Computed values

rhombohedral Hg3MgS2Te2 [#160] | r2SCAN | volume: 30.2 Å^3/atom
monoclinic BiSnCdSb [#8] | r2SCAN | volume: 36.9 Å^3/atom